Simulation summary

Compound; Symmetry; System; Method; Remark; Formation energy [eV]
InGa3Al4As8; No. 6; neutral As on the Ga site (site 2 of 3), 32-atom supercell, referenced to the pure elements; DFT (PBEsol); -; 1.80
Y4ScSe7; No. 8; neutral Sc on the Y site (site 3 of 4), 36-atom supercell, referenced to the pure elements; HSE06 hybrid DFT; doubtful: it includes the strain energy of another functional's geometry; 0.97